{"formula": "Ca2MgCu4Si3", "sg": "C222", "case": "La at the Ca position (LaCa), sublattice concentration 1/6", "xc": "r2SCAN", "substitution energy [eV]": -0.76}
{"formula": "PtAlO4", "sg": "I41md", "case": "F at the O position (FO) (next to 2 Al and 1 Pt), sublattice concentration 1/16", "xc": "r2SCAN", "substitution energy [eV]": -1.89}
{"formula": "Mg3Rh3Bi", "sg": "R-3m", "case": "Ge substituting for Bi, 1 in 4", "xc": "r2SCAN", "substitution energy [eV]": -1.07}
{"formula": "Co7NiSiGe3", "sg": "Pm", "case": "Al substituting for Ge (site 3 of 3), 1 in 6", "xc": "r2SCAN", "remark": "doubtful: it includes the strain energy of another functional's geometry", "substitution energy [eV]": -0.49}
{"formula": "ordered InP0.75As0.25", "sg": "Pmm2", "case": "Se at the As position (SeAs), sublattice concentration 1/4", "xc": "HSE06", "substitution energy [eV]": 0.49}
{"formula": "ZrRhSn", "sg": "P-62c", "case": "Pb at the Sn position (PbSn), sublattice concentration 1/12", "xc": "LDA", "remark": "doubtful: it includes the strain energy of another functional's geometry", "substitution energy [eV]": 0.94}
{"formula": "Ta5WC6", "sg": "C2/m", "case": "Si at the C position (SiC) (next to 4 Ta and 2 W), sublattice concentration 1/18", "xc": "r2SCAN", "remark": "doubtful", "substitution energy [eV]": 3.34}
{"formula": "SrCu3O4", "sg": "Pm-3n", "case": "In at the Cu position (InCu), sublattice concentration 1/12", "xc": "PBEsol", "substitution energy [eV]": -1.23}
{"formula": "Pd2Au3Cu", "sg": "C2/m", "case": "Co at the Pd position (CoPd) (site 1 of 3), sublattice concentration 1/12", "xc": "MACE-MPA-0 (machine-learned potential)", "substitution energy [eV]": 0.98}
{"formula": "Eu2CoS2Te2O14", "sg": "P-1", "case": "Cl at the O position (ClO) (site 7 of 7), sublattice concentration 1/28", "xc": "PBEsol", "substitution energy [eV]": 3.50}
{"formula": "Sc5Si2Sb", "sg": "Fmmm", "case": "Ti at the Sc position (TiSc) (9-fold site), sublattice concentration 1/20", "xc": "r2SCAN", "substitution energy [eV]": -0.19}
{"formula": "BaScAs", "sg": "P4/nmm", "case": "Pb at the As position (PbAs), sublattice concentration 1/8", "xc": "PET-OMat-S (machine-learned potential)", "substitution energy [eV]": 1.78}
{"formula": "InGa2AlP4", "sg": "P3m1", "case": "Tl at the In position (TlIn), sublattice concentration 1/4", "xc": "r2SCAN", "substitution energy [eV]": 1.17}
{"formula": "Hf2Ni12P7", "sg": "P-6", "case": "Ta at the Hf position (TaHf) (15-fold site), sublattice concentration 1/4", "xc": "PET-OMat-S (machine-learned potential)", "substitution energy [eV]": 1.59}
{"formula": "6R-tantalum(IV) selenide", "sg": "R3m", "case": "Rh at the Ta position (RhTa) (site 1 of 2), sublattice concentration 1/8", "xc": "rVV10", "substitution energy [eV]": 0.81}
{"formula": "Ni2GaGeO6", "sg": "R3", "case": "Al at the Ga position (AlGa), sublattice concentration 1/4", "xc": "PBEsol", "substitution energy [eV]": -2.83}
{"formula": "Ba2LaRuO6", "sg": "P-1", "case": "Br substituting for O (site 3 of 3), 1 in 18", "xc": "HSE06", "remark": "not the ground state", "substitution energy [eV]": 2.55}
{"formula": "Mg3Y4Ir", "sg": "P4/mmm", "case": "Ca at the Y position (CaY) (14-fold site), sublattice concentration 1/16", "xc": "PBEsol", "substitution energy [eV]": 0.23}
{"formula": "CaRuCoSi2", "sg": "I-4m2", "case": "Pt at the Co position (PtCo), sublattice concentration 1/5", "xc": "SevenNet-0 (machine-learned potential)", "substitution energy [eV]": -1.07}
{"formula": "cobalt distannide", "sg": "I4/mcm", "case": "Al at the Co position (AlCo), sublattice concentration 1/8", "xc": "LDA", "remark": "doubtful: it includes the strain energy of another functional's geometry", "substitution energy [eV]": 0.89}
{"formula": "A15 Mo3Sn", "sg": "Pm-3n", "case": "Y at the Sn position (YSn), sublattice concentration 1/8", "xc": "r2SCAN", "substitution energy [eV]": 2.09}
{"formula": "Zr3InN", "sg": "Cmcm", "case": "O at the N position (ON), sublattice concentration 1/6", "xc": "HSE06", "substitution energy [eV]": -1.35}
{"formula": "diiron silicide", "sg": "P-3m1", "case": "Nb at the Fe position (NbFe) (next to 2 Fe and 6 Si), sublattice concentration 1/24", "xc": "PBEsol", "substitution energy [eV]": 1.50}
{"formula": "In2GaAl3P6", "sg": "Pm", "case": "Si substituting for In (site 2 of 2), 1 in 4", "xc": "mBEEF", "remark": "doubtful: it includes the strain energy of another functional's geometry", "substitution energy [eV]": 1.34}
{"formula": "discandium trisulfide", "case": "F at the S position (FS) (3-fold site) in a sheet, sublattice concentration 1/21", "xc": "PBEsol", "substitution energy [eV]": -2.25}
{"formula": "YCu3Se3", "sg": "R-3", "case": "Zn substituting for Cu, 1 in 12", "xc": "rVV10", "remark": "doubtful: it includes the strain energy of another functional's geometry", "substitution energy [eV]": 0.91}
{"formula": "magnesium fluorotitanate", "sg": "Fm-3m", "case": "Ca at the Mg position (CaMg), sublattice concentration 1/8", "xc": "PET-OMat-S+D3(BJ) (machine-learned potential)", "substitution energy [eV]": -1.38}
{"formula": "C40 chromium disilicide", "case": "Sn at the Cr position (SnCr), sublattice concentration 1/9", "xc": "HSE06", "substitution energy [eV]": 7.36}
{"formula": "TiAl2", "sg": "I41/amd", "case": "Ge at the Al position (GeAl) (next to 6 Al and 6 Ti), sublattice concentration 1/16", "xc": "HSE06", "substitution energy [eV]": 0.22}
{"formula": "SrLaGa2", "sg": "P-1", "case": "Cd at the Ga position (CdGa) (8-fold site), sublattice concentration 1/16", "xc": "HSE06", "substitution energy [eV]": 0.70}
{"formula": "gamma-dinickel orthosilicate", "case": "C at the Ni position (CNi), sublattice concentration 1/16", "xc": "HSE06", "remark": "doubtful: it includes the strain energy of another functional's geometry", "substitution energy [eV]": 7.00}
{"formula": "Y4HfN5", "sg": "I4/m", "case": "S substituting for N (next to 2 Hf and 4 Y), 1 in 15", "xc": "PBEsol", "substitution energy [eV]": 0.77}